DFT results

* Si(001)/SiO2 system, Si dangling bond (backed by three Si, a centre of the Pb family) with added H near the interface, depth in Si = 1.0 Å, relative to interface 1: r2SCAN (remark: one site in one model; this method missed its lab check) Si-H bond length (charge state 0) 1.495 Å, harmonic Si-H stretch wavenumber (charge state 0) 2149 cm-1, anharmonic Si-H stretch wavenumber (charge state 0) 2079 cm-1, harmonic Si-D stretch wavenumber (charge state 0) 1546 cm-1, anharmonic Si-D stretch wavenumber (charge state 0) 1510 cm-1
* O vacancy with added 2 H near the interface of SiO2 on relaxed Si0.5Ge0.5(001), distance from interface 1 into the amorphous SiO2: 0.0 Å: r2SCAN (remark: one site in one model; this method missed its lab check) Si-H bond length (charge state 0) 1.479 Å, harmonic Si-H stretch wavenumber (charge state 0) 2223 cm-1, anharmonic Si-H stretch wavenumber (charge state 0) 2152 cm-1, harmonic Si-D stretch wavenumber (charge state 0) 1599 cm-1, anharmonic Si-D stretch wavenumber (charge state 0) 1563 cm-1
* a Si vacancy with added 4 H near the interface of Si2N2O on Si(001), 3.5 Å into the Si from interface 1: r2SCAN (remark: one site in one model; this method missed its lab check) Si-H bond length (charge state 0) 1.486 Å, harmonic Si-H stretch wavenumber (charge state 0) 2205 cm-1, anharmonic Si-H stretch wavenumber (charge state 0) 2136 cm-1, harmonic Si-D stretch wavenumber (charge state 0) 1587 cm-1, anharmonic Si-D stretch wavenumber (charge state 0) 1551 cm-1
* N vacancy with 2 H atoms added near the interface between Si3N4 and Si(001), distance from interface 1 into the amorphous Si3N4: 0.3 Å: r2SCAN (remark: one site in one model; this method missed its lab check) Si-H bond length (charge state +1) 1.463 Å, harmonic Si-H stretch wavenumber (charge state +1) 2272 cm-1, anharmonic Si-H stretch wavenumber (charge state +1) 2191 cm-1, harmonic Si-D stretch wavenumber (charge state +1) 1635 cm-1, anharmonic Si-D stretch wavenumber (charge state +1) 1593 cm-1